DFT results

β-trisilicon tetranitride, Ti–vacancy complex (TiSi–VN), on the N site with 3 Si neighbours at a mean 1.73 Å, net spin 1 μB at charge 0 and 0 μB at charge -1; HSE (remark: such energies were too low in their lab check); vertical PL energy, conduction band electron captured by the defect at q = 0 2.04 eV; Franck-Condon photoionization energy for electron release from charge -1 3.78 eV; vertical emission energy for recombination of a valence band hole with the defect in charge state -1 1.99 eV; vertical photoionisation energy for hole release from charge state 0 3.72 eV
diamond cubic elemental silicon, Au–B complex (AuSi–BSi), net spin 1 μB at charge +1 and 2 μB at charge 0; r²SCAN (remark: the spin is unsure; such energies were too low in their lab check); vertical PL energy, conduction band electron captured by the defect at q = +1 0.61 eV; Franck-Condon photoionization energy for electron release from charge 0 0.67 eV; vertical emission energy for recombination of a valence band hole with the defect in charge state 0 0.10 eV; vertical photoionisation energy for hole release from charge state +1 0.17 eV
beta-gallium sesquioxide, Rh-on-Ga substitution (RhGa), on the Ga site with 6 O neighbours at a mean 2.00 Å, net spin 1 μB at charge +1 and 0 μB at charge 0; r²SCAN (remark: such energies were too low in their lab check); vertical PL energy, conduction band electron captured by the defect at q = +1 1.35 eV; Franck-Condon photoionization energy for electron release from charge 0 2.70 eV
4H-carborundum, Cl-on-C substitution next to a vanadium-on-Si substitution, on the quasi-cubic site of C and the quasi-cubic site of Si, net spin 2 μB at charge +2 and 3 μB at charge +1; r²SCAN (remark: the spin is unsure; such energies were too low in their lab check); vertical PL energy, conduction band electron captured by the defect at q = +2 0.53 eV; Franck-Condon photoionization energy for electron release from charge +1 1.45 eV; vertical emission energy for recombination of a valence band hole with the defect in charge state +1 1.16 eV; vertical photoionisation energy for hole release from charge state +2 2.07 eV
C-type yttrium sesquioxide, Bi-on-Y substitution (BiY), on the Y site with 6 O neighbours at a mean 2.28 Å, net spin 0 μB at charge +2 and 1 μB at charge +1; r²SCAN (remark: one charge is never the lowest (negative U); the host also self-traps holes; such energies were too low in their lab check); vertical emission energy for recombination of a valence band hole with the defect in charge state +1 0.05 eV; vertical photoionisation energy for hole release from charge state +2 2.42 eV
monoclinic hafnium(IV) oxide (space group P21/c), Y–vacancy complex (YHf–VO), on the O site with 3 Hf neighbours at a mean 2.08 Å, net spin 0 μB at charge -1 and 1 μB at charge -2; r²SCAN (remark: the pair isn't bound at some charges; one charge would lose its carrier to a band; the host also self-traps holes; such energies were too low in their lab check); vertical emission energy for recombination of a valence band hole with the defect in charge state -2 3.98 eV
monoclinic zirconium(IV) oxide, Ba-on-Zr substitution (BaZr), net spin 1 μB at charge -1 and 0 μB at charge -2; HISS (remark: one charge is never the lowest (negative U); such values missed their lab check); vertical PL energy, conduction band electron captured by the defect at q = -1 2.42 eV; Franck-Condon photoionization energy for electron release from charge -2 5.66 eV
θ-aluminum(III) oxide, N-on-O substitution (NO), on the O site with 3 Al neighbours at a mean 1.79 Å, net spin 1 μB at charge 0 and 0 μB at charge -1, in a metastable form at charge -1; HSE (remark: such energies were too low in their lab check); vertical PL energy, conduction band electron captured by the defect at q = 0 1.97 eV; Franck-Condon photoionization energy for electron release from charge -1 4.60 eV; vertical emission energy for recombination of a valence band hole with the defect in charge state -1 1.98 eV; vertical photoionisation energy for hole release from charge state 0 4.60 eV